Compound, Space group, Case, Method, Bulk modulus [GPa]
Ca4ClS2Sb, I4/mmm, keeping the Ca4AsS2Cl lattice, DFT-r2SCAN, 61
SrVO3, P21/m, -, DFT-PBEsol, 83